## monoclinic ScAlGa₂N₄ in Pm, #6
GGA-PBE results
remark: without LO-TO splitting
top optical phonon: 678 cm-1

## HfZrS₂Se₂, 2D sheet, isotropic in-plane strain of +3%
GGA-PBEsol results
energy relative to the unstrained cell: 18.98 meV/atom
mean in-plane stress, positive in tension: 2.441 N/m

## HfSnS4 in P-3m1, +1.6% biaxial strain in the (0001) plane
PBE+D3(BJ) results
lattice constant a: 3.690 Å
lattice constant c: 11.47 Å
density: 5.224 g/cm³
mean distance to the nearest neighbour: 2.572 Å
shortest distance from Hf to its first shell of neighbours: 2.556 Å
longest distance from Hf to its first shell of neighbours: 2.556 Å

## orthorhombic ordered Hf₀.₅Zr₀.₅O₂ in Pmmn, #59, +1.5% biaxial (001) strain at constant perpendicular cell length
r²SCAN results
mean distance to the nearest neighbour: 2.077 Å
shortest distance from O to its first shell of neighbours: 2.071 Å
longest distance from O to its first shell of neighbours: 2.083 Å